Computed values

According to r2SCAN+rVV10, monoclinic W₂Ti₂Te₅Se₃ (space group Pm) has an energy of formation of -0.6 eV per atom.

At the DFT (r2SCAN) level, Be2Ge2P3Sb (space group C2) shows a mean electron mass of 0.34 electron masses.

According to DFT-PBEsol, tetragonal RbNaZn₂P₂ (space group P4mm) has a lowest optical phonon at the zone centre (negative if imaginary) of 76.06 cm⁻¹.

At the DFT (r2SCAN) level, tetragonal SrAuIn₂Ge (space group I4mm) ([110] axis strained uniaxially by +1%) shows a lattice constant a of 4.570 Å, a lattice constant c of 11.85 Å, a density of 7.879 g/cm³, a mean distance to the nearest neighbour of 2.812 Å, a shortest distance from Au to its first shell of neighbours of 2.519 Å and a longest distance from Au to its first shell of neighbours of 2.800 Å.

At the DFT (r2SCAN) level, WC-type NbN (space group P-6m2) shows a calculated band gap of 0.0 eV. When NbN (δ, cubic, Fm-3m) is measured, the band gap is 0 eV (a metal, no gap).

According to DFT-PBEsol, HgGa2S2Se2 (space group C2) (+3% shear strain between [100] and [010]) (remark: doubtful) has a static permittivity of 13.

According to HSE06+D3(BJ), monoclinic CaOCl (space group C2/m) has a volume of 19 Å³ per atom.

At the DFT (LDA) level, monoclinic Ba₃RaPd₂O₆ (space group C2) (remark: doubtful: it includes the strain energy of another functional's geometry) shows an energy of mixing from Ra2PdO3 and Ba2PdO3 in the Immm structure of 2.830 meV/atom.

According to MS-B86bl, trigonal CdMgSSe (space group P3m1) has an energy of formation of -0.9 eV per atom.

According to DFT-PBEsol, CdHgZn2Se4 (space group I-4) has a longitudinal speed of sound in a polycrystal of 3.703 km/s, a transverse speed of sound in a polycrystal of 1.828 km/s and an elastic Debye temperature of 208.4 K.

According to DFT (r2SCAN), tetragonal CdZn₃Te₄ (space group P4̄m2) ((001) biaxial strain, ε = +1.6%) has a calculated smallest direct gap of 1.477 eV.

According to HSEsol, W2TaMo3 (space group P4mm) has a calculated band gap of 0.0 eV.